Within r2SCAN + T-matrix and Boltzmann transport, a zirconium dopant on a carbon site in 4H-silicon carbide (polytype 4H, site C(k), defect charge +2, Zr off-site after relaxation, defect density 1e20 cm^-3, scattering by free carriers excluded, direction-averaged) (remark: this method missed its lab check on dopants that give free carriers; the defect's scattering is probably a little low) is found to have a lattice thermal conductivity at 200 K of 169 W/(m K), a lattice thermal conductivity at 400 K of 87.9 W/(m K) and a lattice thermal conductivity at 600 K of 65.7 W/(m K).